Relaxed structures from a DFT study of these cases:
- N on Si's site with added H near the interface of Si3N4 on Si(001)
- N on Si's site near the interface of Si3N4 on Si(001)

They can include metastable forms and reference structures, such as a clean host or a free molecule. Learned potentials proposed many of the starting structures, and made any amorphous part.

A periodic cell (H19N73Si162), relaxed in r2SCAN:
254
Lattice="11.5491 0 0 0 11.5491 0 0.5542 0.4135 28.1478" pbc="T T T"
N 6.861 3.521 0.029
Si 6.563 8.94 0.039
N 11.401 5.019 0.102
N 6.556 10.629 0.124
H 0.1 5.985 0.281
N 4.038 3.927 0.47
N 4.155 0.21 0.576
Si 9.713 0.447 0.805
Si 9.918 4.543 0.977
Si 9.72 8.461 0.967
Si 2.479 3.448 1.149
Si 5.641 3.784 1.216
Si 2.546 11.505 1.238
Si 2.814 7.704 1.331
Si 5.644 11.397 1.415
Si 5.213 7.815 1.543
Si 9.963 2.352 2.224
Si 2.122 5.643 2.351
Si 9.765 6.372 2.376
Si 5.884 5.789 2.513
Si 9.63 10.185 2.492
Si 5.99 1.898 2.58
Si 2.159 9.615 2.579
Si 2.264 1.787 2.708
Si 5.716 9.654 2.934
Si 8.034 2.13 3.732
Si 0.175 6.021 3.705
Si 0.195 2.115 3.795
Si 7.874 6.018 3.776
Si 0.092 9.844 3.78
Si 3.964 5.741 3.893
Si 7.827 9.81 3.963
Si 4.142 1.899 4.059
Si 3.838 9.699 4.224
Si 7.926 4.045 5.124
Si 0.174 4.073 5.118
Si 0.156 0.187 5.203
Si 7.891 0.234 5.234
Si 0.152 7.879 5.156
Si 4.042 3.893 5.306
Si 3.943 7.663 5.328
Si 7.855 7.843 5.255
Si 4 0.087 5.498
Si 9.821 4.014 6.53
Si 9.803 0.134 6.617
Si 2.056 3.989 6.567
Si 6.016 3.99 6.566
Si 2.008 7.796 6.619
Si 5.931 7.789 6.605
Si 9.802 7.795 6.589
Si 6.008 0.142 6.689
Si 2.005 0.158 6.693
Si 9.803 2.109 7.934
Si 2.029 2.11 7.989
Si 5.972 2.103 7.984
Si 2.042 5.882 7.971
Si 5.965 5.882 7.971
Si 9.803 5.873 7.988
Si 2.051 9.717 7.973
Si 5.972 9.706 7.972
Si 9.798 9.717 7.968
Si 4 2.103 9.292
Si 7.897 2.102 9.333
Si 4.001 5.907 9.285
Si 4.011 9.698 9.283
Si 11.682 2.104 9.363
Si 7.86 5.867 9.361
Si 11.72 5.853 9.383
Si 7.875 9.68 9.354
Si 11.709 9.688 9.366
Si 4.008 11.655 10.551
Si 7.893 11.684 10.608
Si 11.699 11.678 10.631
Si 3.989 4.021 10.675
Si 4.005 7.788 10.702
Si 7.839 3.975 10.788
Si 11.735 3.974 10.811
Si 7.859 7.758 10.758
Si 11.72 7.758 10.763
Si 2.11 11.649 11.921
Si 5.928 11.662 11.886
Si 9.791 11.643 11.987
Si 5.831 3.97 12.123
Si 9.787 4.029 12.126
Si 2.115 7.744 12.129
Si 5.901 7.738 12.111
Si 9.787 7.745 12.121
Si 2.171 3.973 12.166
Si 5.678 1.935 13.325
Si 9.796 2.026 13.299
Si 2.067 9.777 13.315
Si 5.966 9.787 13.263
Si 2.331 1.927 13.357
Si 9.79 9.726 13.363
Si 5.844 5.841 13.6
Si 2.154 5.861 13.633
Si 9.79 5.894 13.614
N 4.012 1.742 14.332
Si 7.742 1.999 14.532
Si 4.037 10.027 14.539
Si 11.825 1.999 14.598
Si 7.85 9.724 14.675
Si 11.708 9.761 14.714
H 4.01 2.631 14.942
Si 7.792 5.836 14.936
Si 11.76 5.908 14.994
Si 4.01 5.858 15.176
Si 3.992 0.479 15.861
Si 4.1 8.217 15.943
Si 7.852 11.713 15.922
Si 11.628 11.718 16.018
Si 7.828 3.735 16.08
Si 11.749 3.782 16.098
Si 7.75 7.872 16.163
Si 11.843 7.973 16.254
Si 3.983 3.851 16.677
H 9.612 9.789 17.111
Si 2 0.322 17.334
Si 5.98 0.267 17.292
Si 9.677 0.692 17.274
Si 9.797 3.163 17.264
Si 9.737 8.303 17.307
Si 5.858 8.59 17.433
Si 2.377 8.72 17.382
Si 6.118 3.302 17.654
Si 1.852 3.384 17.745
N 5.907 10.234 18.077
N 2.164 10.325 18.203
N 6.224 1.607 18.428
N 1.657 1.692 18.453
N 2.788 7.486 18.55
N 5.654 7.494 18.769
N 9.819 4.021 18.852
H 6.428 6.847 18.892
H 11.595 7.233 18.915
H 6.516 10.23 18.902
N 6.664 4.391 18.96
N 1.344 4.586 18.958
Si 4.195 6.899 19.429
N 11.169 9.914 19.396
Si 9.953 11.17 19.38
N 4.037 5.173 19.486
Si 1.372 7.387 19.542
Si 9.857 8.731 19.61
Si 8.24 4.093 19.657
Si 1.286 10.205 19.748
Si 11.343 4.278 19.753
Si 0.81 1.404 20.019
N 8.794 10.096 20.125
N 10.699 0.896 20.183
Si 6.411 1.723 20.191
Si 5.393 4.36 20.207
Si 2.479 4.956 20.279
H 10.072 1.674 20.36
N 1.672 8.8 20.532
N 7.841 2.63 20.583
N 0.518 2.949 20.643
N 5.125 2.757 20.71
N 1.755 6.398 20.831
N 1.622 11.579 20.781
H 4.01 10.282 20.866
N 9.316 7.774 20.979
H 6.142 8.691 21.025
N 8.411 5.058 21.082
N 4.177 7.231 21.207
N 10.966 5.083 21.271
N 5.995 0.592 21.485
Si 2.598 7.788 21.53
Si 8.37 9.236 21.588
N 5.795 5.146 21.698
H 6.533 5.836 21.652
Si 9.609 6.163 21.68
N 6.641 9.255 21.712
N 3.089 4.418 21.825
N 3.999 10.42 21.878
Si 11.26 3.494 22.033
Si 8.317 3.59 21.974
Si 4.901 1.827 22.151
Si 4.289 5.747 22.224
Si 2.666 11.505 22.219
Si 5.713 10.6 22.278
N 3.186 1.606 22.356
N 9.798 2.771 22.363
H 11.597 8.786 22.495
Si 2.515 3.134 22.832
H 11.029 11.575 22.799
N 11.313 7.985 23.048
N 2.412 8.11 23.117
N 0.83 3.053 23.209
N 8.971 9.547 23.229
N 9.293 6.426 23.415
N 8.007 3.811 23.689
N 5.449 2.045 23.817
Si 9.822 8.091 23.827
N 2.105 10.864 23.799
N 10.896 11.528 23.808
N 8.229 0.95 23.856
Si 9.118 2.417 23.888
N 4.215 5.969 23.932
Si 1.112 7.448 23.931
N 6.06 10.836 23.994
N 1.36 5.806 24.1
H 4.433 7.931 24.242
Si 9.233 11.085 24.176
Si 2.675 9.273 24.318
Si 6.596 0.893 24.444
N 3.085 3.542 24.378
H 0.594 5.296 24.527
Si 8.394 5.327 24.469
N 4.307 8.835 24.689
Si 11.996 2.755 24.833
Si 2.826 5.216 24.754
Si 0.802 11.55 24.772
N 7.044 6.299 24.885
Si 5.495 5.645 25.023
N 10.289 2.517 25.058
Si 4.468 2.802 25.069
N 1.414 8.451 25.328
Si 5.566 9.778 25.277
N 1.298 1.494 25.533
N 10.103 8.399 25.552
N 5.242 4.142 25.795
N 11.951 4.091 25.902
N 8.813 10.837 25.854
N 9.112 4.88 26.005
N 11.887 10.723 26.145
N 6.582 1.01 26.191
Si 10.31 3.723 26.242
N 3.929 1.734 26.317
N 6.99 8.838 26.28
Si 11.667 9.044 26.259
Si 6.775 7.074 26.444
Si 8.825 9.224 26.352
N 2.816 5.34 26.497
N 4.757 10.582 26.516
N 5.199 6.52 26.579
Si 2.309 1.716 26.94
Si 5.041 0.635 27.001
H 4.046 10.036 26.983
Si 8.004 11.933 27.033
Si 4.445 5.063 27.077
Si 1.418 4.574 27.164
H 10.26 3.245 27.621
Si 8.583 5.074 27.675
N 7.796 6.577 27.69
Si 11.999 11.075 27.825
N 9.036 1.319 27.908
N 2.056 3.177 27.941
H 2.984 8.297 28.048
N 11.606 9.248 28.027
N 2.039 11.878 27.994
H 7.758 2.967 28.122
H 8.396 7.303 28.071
N 8.847 8.996 28.063

A periodic cell (H19N73Si162), relaxed in r2SCAN:
254
Lattice="11.5491 0 0 0 11.5491 0 0.5542 0.4135 28.1478" pbc="T T T"
N 6.863 3.527 0.027
Si 6.568 8.947 0.042
N 11.404 5.027 0.094
N 6.562 10.635 0.124
H 0.104 5.993 0.273
N 4.04 3.931 0.464
N 4.159 0.216 0.576
Si 9.717 0.454 0.797
Si 9.924 4.552 0.979
Si 9.724 8.465 0.966
Si 2.482 3.456 1.145
Si 5.643 3.791 1.212
Si 2.55 11.512 1.239
Si 2.816 7.714 1.323
Si 5.649 11.405 1.414
Si 5.213 7.824 1.54
Si 9.968 2.361 2.216
Si 2.126 5.653 2.341
Si 9.77 6.383 2.372
Si 5.885 5.798 2.506
Si 9.633 10.196 2.482
Si 5.993 1.908 2.574
Si 2.162 9.623 2.575
Si 2.268 1.797 2.703
Si 5.718 9.663 2.93
Si 8.037 2.147 3.72
Si 0.182 6.036 3.696
Si 0.2 2.131 3.785
Si 7.875 6.032 3.765
Si 0.094 9.86 3.77
Si 3.966 5.755 3.885
Si 7.83 9.825 3.953
Si 4.146 1.913 4.052
Si 3.84 9.713 4.22
Si 0.178 4.089 5.106
Si 7.929 4.061 5.112
Si 0.156 7.895 5.144
Si 0.161 0.205 5.187
Si 7.893 0.252 5.218
Si 7.858 7.858 5.241
Si 4.045 3.909 5.297
Si 3.946 7.676 5.321
Si 4.002 0.102 5.489
Si 9.825 4.035 6.515
Si 9.806 0.158 6.593
Si 2.058 4.007 6.556
Si 6.019 4.007 6.554
Si 2.009 7.816 6.608
Si 5.936 7.808 6.593
Si 9.805 7.81 6.571
Si 2.007 0.18 6.68
Si 6.013 0.163 6.675
Si 9.806 2.129 7.912
Si 9.802 9.741 7.933
Si 2.032 2.129 7.978
Si 5.975 2.122 7.971
Si 2.042 5.902 7.957
Si 5.971 5.902 7.956
Si 9.807 5.892 7.974
Si 2.053 9.74 7.958
Si 5.978 9.727 7.957
Si 4.003 2.122 9.279
Si 7.904 2.119 9.313
Si 11.68 2.123 9.343
Si 4.005 5.934 9.263
Si 7.865 5.883 9.347
Si 4.014 9.735 9.263
Si 7.89 9.71 9.325
Si 11.7 9.719 9.336
Si 11.723 5.873 9.37
Si 4.012 11.68 10.549
Si 3.993 4.051 10.65
Si 7.9 11.703 10.59
Si 11.695 11.699 10.611
Si 4.009 7.822 10.672
Si 7.878 7.792 10.722
Si 11.71 7.794 10.729
Si 7.843 3.988 10.771
Si 11.735 3.988 10.793
Si 2.097 11.702 11.903
Si 5.945 11.714 11.87
Si 9.794 11.663 11.972
Si 2.173 3.981 12.136
Si 5.835 3.975 12.094
Si 9.789 4.033 12.114
Si 2.106 7.833 12.083
Si 5.919 7.823 12.061
Si 9.791 7.759 12.106
Si 5.589 1.961 13.338
Si 9.799 2.036 13.302
Si 9.793 9.741 13.34
Si 2.096 9.843 13.318
Si 5.945 9.848 13.266
Si 2.428 1.954 13.365
Si 2.088 5.919 13.529
Si 5.914 5.899 13.493
Si 9.793 5.896 13.605
N 4.017 1.67 14.188
Si 7.712 2.002 14.512
Si 0.314 2.007 14.577
Si 7.852 9.742 14.648
Si 4.042 10.212 14.576
Si 11.713 9.777 14.684
Si 7.792 5.846 14.933
Si 4.013 6.161 14.879
Si 11.766 5.915 14.995
Si 3.989 0.957 15.932
H 3.995 4.718 15.897
Si 4.1 8.348 15.911
Si 7.845 11.715 15.911
Si 11.631 11.72 15.995
Si 7.83 3.726 16.073
Si 11.766 3.773 16.101
Si 7.757 7.891 16.139
Si 11.84 7.99 16.232
Si 3.979 3.207 16.883
H 9.612 9.793 17.119
Si 1.986 0.305 17.345
Si 5.975 0.258 17.298
Si 9.683 0.685 17.271
Si 9.801 3.161 17.269
Si 9.739 8.305 17.297
Si 5.865 8.582 17.413
Si 2.364 8.713 17.373
Si 6.21 3.195 17.725
Si 1.781 3.274 17.824
N 5.883 10.219 18.064
N 2.151 10.306 18.204
N 6.362 1.528 18.485
N 1.527 1.615 18.502
N 2.785 7.459 18.521
N 5.647 7.464 18.728
N 9.815 4.011 18.866
H 6.428 6.829 18.861
H 11.599 7.21 18.898
H 6.448 10.222 18.918
N 6.68 4.357 18.973
N 1.337 4.538 18.978
Si 4.193 6.872 19.402
N 11.154 9.908 19.407
Si 9.926 11.159 19.395
N 4.039 5.142 19.454
Si 1.376 7.367 19.526
Si 9.845 8.719 19.606
Si 8.251 4.082 19.691
Si 11.331 4.256 19.776
Si 1.274 10.187 19.751
Si 0.733 1.355 20.078
N 8.764 10.069 20.11
Si 6.454 1.685 20.235
Si 5.385 4.321 20.197
N 10.63 0.846 20.288
Si 2.488 4.934 20.271
H 10.005 1.618 20.5
N 1.674 8.775 20.515
N 7.85 2.632 20.635
N 5.131 2.713 20.697
N 0.477 2.918 20.666
N 1.764 6.377 20.813
N 1.594 11.548 20.81
H 4.015 10.273 20.869
N 9.317 7.766 20.982
N 8.412 5.061 21.105
H 6.124 8.652 21.064
N 4.181 7.208 21.186
N 10.97 5.08 21.284
N 6.009 0.568 21.516
Si 2.603 7.769 21.518
H 6.54 5.795 21.628
Si 8.364 9.221 21.588
N 5.791 5.115 21.682
Si 9.617 6.164 21.693
N 6.635 9.231 21.73
N 3.097 4.397 21.814
N 3.999 10.409 21.882
Si 8.311 3.603 22.013
Si 11.255 3.497 22.058
Si 4.898 1.805 22.154
Si 4.296 5.73 22.215
Si 2.66 11.486 22.227
Si 5.712 10.578 22.297
N 3.183 1.589 22.358
N 9.793 2.792 22.404
H 11.599 8.782 22.489
Si 2.516 3.12 22.833
H 11.03 11.575 22.8
N 11.315 7.981 23.042
N 2.416 8.102 23.106
N 0.834 3.047 23.221
N 8.975 9.547 23.225
N 9.301 6.426 23.426
N 7.995 3.816 23.724
N 5.449 2.037 23.817
Si 9.827 8.094 23.829
N 2.11 10.852 23.807
N 10.9 11.529 23.811
N 8.229 0.95 23.862
Si 9.11 2.421 23.919
N 4.225 5.963 23.922
Si 1.115 7.44 23.922
N 6.061 10.825 24.007
N 1.368 5.798 24.087
H 4.439 7.923 24.246
Si 9.236 11.085 24.177
Si 2.678 9.26 24.317
Si 6.595 0.885 24.446
N 3.094 3.538 24.373
H 0.603 5.287 24.519
Si 8.4 5.335 24.486
Si 2.833 5.211 24.746
N 4.309 8.828 24.691
Si 11.993 2.748 24.843
Si 0.807 11.546 24.774
N 7.05 6.307 24.891
Si 5.502 5.645 25.021
N 10.286 2.512 25.083
Si 4.474 2.8 25.069
N 1.415 8.44 25.321
Si 5.566 9.771 25.289
N 1.302 1.49 25.535
N 10.107 8.402 25.553
N 5.246 4.143 25.792
N 11.955 4.093 25.9
N 8.816 10.838 25.854
N 9.125 4.891 26.018
N 11.896 10.717 26.145
N 6.583 1.009 26.191
N 3.933 1.735 26.317
Si 10.317 3.729 26.255
N 6.991 8.841 26.285
Si 11.673 9.039 26.259
Si 6.775 7.077 26.45
Si 8.828 9.226 26.354
N 2.82 5.341 26.488
N 4.754 10.58 26.523
N 5.199 6.522 26.575
Si 2.313 1.718 26.941
Si 5.042 0.634 27.002
H 4.042 10.038 26.994
Si 8.007 11.937 27.032
Si 4.447 5.064 27.073
Si 1.423 4.578 27.16
H 10.277 3.259 27.638
Si 8.587 5.082 27.685
N 7.795 6.582 27.697
Si 12.004 11.075 27.824
N 9.04 1.328 27.901
N 2.06 3.182 27.938
H 2.987 8.31 28.041
N 11.612 9.246 28.026
N 2.043 11.882 27.994
H 7.76 2.974 28.118
H 8.393 7.31 28.077
N 8.851 8.999 28.063

A periodic cell (H19N73Si162), relaxed in r2SCAN:
254
Lattice="11.5491 0 0 0 11.5491 0 0.5542 0.4135 28.1478" pbc="T T T"
N 6.867 3.527 0.024
N 11.406 5.027 0.083
Si 6.572 8.949 0.052
N 6.56 10.637 0.114
H 0.126 5.983 0.286
N 4.05 3.932 0.454
N 4.168 0.224 0.564
Si 9.721 0.453 0.803
Si 9.932 4.554 0.983
Si 9.73 8.462 0.974
Si 2.492 3.46 1.144
Si 5.651 3.796 1.216
Si 2.56 11.52 1.236
Si 2.832 7.723 1.334
Si 5.656 11.416 1.412
Si 5.228 7.829 1.557
Si 9.979 2.362 2.226
Si 2.144 5.66 2.348
Si 9.785 6.383 2.383
Si 5.903 5.801 2.519
Si 9.647 10.197 2.491
Si 6.005 1.915 2.584
Si 2.183 9.638 2.58
Si 2.282 1.804 2.706
Si 5.738 9.678 2.936
Si 8.05 2.152 3.74
Si 0.206 6.046 3.705
Si 0.218 2.14 3.796
Si 7.893 6.04 3.788
Si 0.121 9.878 3.775
Si 3.982 5.762 3.897
Si 7.847 9.836 3.973
Si 4.159 1.922 4.064
Si 3.86 9.727 4.228
Si 0.206 4.1 5.12
Si 7.95 4.069 5.137
Si 0.2 7.915 5.144
Si 0.187 0.216 5.208
Si 7.916 0.26 5.248
Si 4.066 3.918 5.313
Si 3.971 7.691 5.329
Si 7.882 7.87 5.268
Si 4.024 0.113 5.506
Si 9.857 4.048 6.534
Si 9.838 0.17 6.624
Si 2.084 4.019 6.58
Si 6.037 4.019 6.579
Si 2.045 7.832 6.631
Si 5.948 7.821 6.618
Si 9.86 7.837 6.566
Si 2.034 0.192 6.708
Si 6.03 0.175 6.705
Si 9.845 2.147 7.942
Si 2.067 2.144 8.009
Si 5.997 2.137 8.004
Si 2.084 5.916 7.983
Si 5.987 5.915 7.984
Si 9.868 5.93 7.965
Si 5.992 9.739 7.991
Si 9.853 9.744 7.962
Si 2.094 9.753 7.994
Si 4.03 2.141 9.329
Si 7.937 2.148 9.33
Si 4.027 5.924 9.325
Si 7.928 5.946 9.31
Si 7.925 9.71 9.328
Si 4.04 9.762 9.332
Si 11.722 2.142 9.385
Si 0.217 5.884 9.394
Si 0.206 9.733 9.387
Si 4.054 0.17 10.627
Si 7.937 11.7 10.568
Si 0.218 0.172 10.666
Si 4.038 4.043 10.741
Si 7.921 4.081 10.716
Si 4.027 7.825 10.72
Si 0.261 4.013 10.839
Si 7.883 7.805 10.75
Si 11.749 7.79 10.775
Si 6.027 0.239 11.889
Si 2.152 0.204 12.02
Si 9.821 11.669 11.961
Si 5.978 4.055 12.06
Si 9.832 4.066 12.102
Si 5.923 7.819 12.123
Si 9.804 7.775 12.121
Si 2.136 7.785 12.157
Si 2.217 3.964 12.262
Si 5.909 2.096 13.276
Si 9.821 2.055 13.264
Si 2.065 9.823 13.332
Si 5.97 9.891 13.251
Si 9.785 9.76 13.351
Si 2.217 1.979 13.608
Si 5.877 5.891 13.586
Si 9.799 5.912 13.609
Si 2.158 5.893 13.67
Si 7.854 2.034 14.469
Si 4.035 10.121 14.546
Si 11.694 1.986 14.614
H 4.249 2.281 14.616
Si 7.843 9.765 14.665
Si 11.687 9.78 14.715
Si 7.801 5.865 14.937
N 3.344 1.913 14.995
Si 11.749 5.914 15.01
Si 4.027 5.998 15.202
Si 4.074 8.308 15.939
Si 7.799 11.762 15.888
Si 3.788 0.493 15.98
Si 7.833 3.739 16.043
Si 11.691 3.769 16.094
Si 7.733 7.905 16.144
Si 11.544 11.71 16.051
Si 11.795 7.981 16.246
H 9.587 9.811 17.155
Si 5.906 0.285 17.255
Si 9.595 0.679 17.306
Si 9.755 3.147 17.283
Si 9.699 8.319 17.311
Si 3.946 4.292 17.385
Si 5.842 8.618 17.408
Si 2.309 8.712 17.369
Si 1.905 11.801 17.389
Si 6.168 3.247 17.654
Si 1.738 3.299 17.759
N 5.905 10.254 18.06
N 2.083 10.266 18.254
N 6.256 1.585 18.428
N 1.564 1.643 18.498
N 2.733 7.44 18.514
N 5.605 7.489 18.727
H 6.596 10.273 18.818
N 9.782 4.005 18.878
N 6.674 4.365 18.946
N 1.264 4.548 18.941
H 11.54 7.193 18.89
H 6.425 6.948 18.981
N 3.995 5.073 19.237
Si 4.149 6.894 19.36
N 11.101 9.903 19.448
Si 9.887 11.165 19.413
Si 1.316 7.35 19.512
Si 9.794 8.721 19.616
Si 8.227 4.079 19.683
Si 11.283 4.253 19.77
Si 1.216 10.164 19.782
Si 0.742 1.368 20.063
N 8.72 10.078 20.137
Si 6.41 1.682 20.186
Si 5.39 4.288 20.151
Si 2.393 4.902 20.242
N 10.634 0.871 20.255
H 10.013 1.652 20.438
N 1.615 8.741 20.527
N 7.811 2.624 20.612
N 5.095 2.708 20.672
N 0.488 2.935 20.661
N 1.711 6.346 20.794
H 4.008 10.294 20.842
N 1.565 11.539 20.813
N 9.277 7.758 20.991
H 6.141 8.717 20.98
N 8.38 5.049 21.107
N 4.114 7.132 21.126
N 10.935 5.072 21.282
N 5.984 0.56 21.477
H 6.507 5.8 21.541
Si 2.55 7.733 21.507
N 5.747 5.131 21.593
Si 8.341 9.216 21.61
N 3.096 4.382 21.746
Si 9.584 6.156 21.695
N 6.609 9.211 21.739
N 3.982 10.398 21.859
Si 8.296 3.579 22
Si 4.887 1.791 22.136
Si 11.24 3.493 22.052
Si 4.267 5.706 22.19
Si 2.646 11.474 22.216
N 3.171 1.579 22.334
Si 5.695 10.573 22.283
N 9.781 2.77 22.381
H 11.59 8.781 22.497
Si 2.506 3.108 22.801
H 11.029 11.565 22.796
N 11.311 7.973 23.043
N 2.422 8.078 23.097
N 0.828 3.051 23.209
N 8.963 9.532 23.237
N 9.298 6.415 23.428
N 7.989 3.802 23.71
N 8.228 0.937 23.85
N 5.447 2.027 23.792
Si 9.824 8.082 23.836
N 2.107 10.838 23.796
N 10.899 11.516 23.807
Si 9.107 2.408 23.906
N 4.227 5.944 23.889
Si 1.112 7.431 23.923
N 6.053 10.822 23.989
N 1.369 5.787 24.069
H 4.451 7.924 24.22
Si 9.236 11.075 24.178
N 3.102 3.534 24.33
Si 2.679 9.248 24.307
Si 6.594 0.877 24.434
H 0.608 5.273 24.505
Si 8.396 5.321 24.483
Si 2.833 5.199 24.733
N 4.314 8.822 24.673
Si 11.994 2.743 24.834
Si 0.809 11.538 24.77
N 7.047 6.299 24.876
Si 4.473 2.792 25.047
Si 5.5 5.641 25.006
N 10.287 2.51 25.065
N 1.417 8.432 25.314
Si 5.568 9.767 25.28
N 1.307 1.486 25.521
N 10.11 8.396 25.555
N 5.242 4.137 25.77
N 11.956 4.086 25.892
N 8.818 10.833 25.853
N 9.12 4.879 26.011
N 11.905 10.712 26.144
N 6.586 1.007 26.176
Si 10.316 3.72 26.249
N 3.934 1.732 26.297
N 6.991 8.837 26.274
Si 11.677 9.034 26.262
Si 6.773 7.075 26.438
Si 8.829 9.222 26.357
N 2.822 5.328 26.469
N 4.75 10.581 26.505
N 5.194 6.516 26.553
Si 2.317 1.715 26.936
Si 5.045 0.634 26.992
H 4.055 10.034 26.996
Si 8.011 11.936 27.028
Si 4.451 5.055 27.061
Si 1.424 4.572 27.155
H 10.277 3.248 27.629
Si 8.592 5.08 27.683
N 7.796 6.579 27.679
Si 12.009 11.075 27.826
N 9.047 1.323 27.896
N 2.069 3.18 27.93
H 3.01 8.321 28.049
N 11.615 9.244 28.026
N 2.051 11.882 27.989
H 7.765 2.973 28.124
H 8.381 7.309 28.075
N 8.853 8.998 28.065
